Calculated properties

DFT-r2SCAN predicts that N migration by the interstitial mechanism in Ni3Al [Pm-3m] (at the highest saddle for diffusion in three dimensions, N next to 3 Ni and 1 Al) (remark: run without spin, though r2SCAN would give the crystal moments) has a minimum N-Ni distance of 1.72 Å, a minimum N-Al distance of 1.84 Å, a separation of the nitrogen atom from the closest ideal N-neighboring nickel lattice site of 1.41 Å and a nitrogen hopping distance of 2.49 Å.